Computed values

According to r2SCAN, RhRu2YB in P4/mmm, no. 123 has a λ at the reflectance dip of 600 nm and a reflectivity at the bottom of the spectral dip of 40 %.

At the r²SCAN+rVV10 level, La4GeBiS2 in P2/m, no. 10 shows a λ at the reflectance dip of 630 nm and a reflectivity at the bottom of the spectral dip of 29 %.

According to r2SCAN, Al3AgCa2 in P6_3/mmc, no. 194 has a λ at the reflectance dip of 630 nm and a reflectivity at the bottom of the spectral dip of 55 %.

According to r2SCAN, CoFe3 in Cmmm, no. 65 has a λ at the reflectance dip of 410 nm and a reflectivity at the bottom of the spectral dip of 50 %.

According to r2SCAN, Ga3CuY3Ge2 in P-62m, no. 189 has a λ at the reflectance dip of 550 nm and a reflectivity at the bottom of the spectral dip of 50 %.

At the r2SCAN level, Li5Au5Ge2 in R-3m shows a λ at the reflectance dip of 440 nm and a reflectivity at the bottom of the spectral dip of 45 %.

At the r2SCAN level, InMgY in P6_3/mmc, no. 194 shows a λ at the reflectance dip of 490 nm and a reflectivity at the bottom of the spectral dip of 40 %.

At the r2SCAN level, Ba4Pd2Au in I-42d shows a λ at the reflectance dip of 550 nm and a reflectivity at the bottom of the spectral dip of 32 %.

According to r2SCAN, YPdAg in I4mm has a λ at the reflectance dip of 540 nm and a reflectivity at the bottom of the spectral dip of 30 %.

According to r2SCAN, CeB2C in R-3m, no. 166 has a λ at the reflectance dip of 620 nm and a reflectivity at the bottom of the spectral dip of 45 %.

According to r2SCAN, Y2Ir3PtAl4 in P-4m2 has a λ at the reflectance dip of 550 nm and a reflectivity at the bottom of the spectral dip of 50 %.

According to r2SCAN, Heusler AlMnNi2 has a λ at the reflectance dip of 400 nm and a reflectivity at the bottom of the spectral dip of 33 %.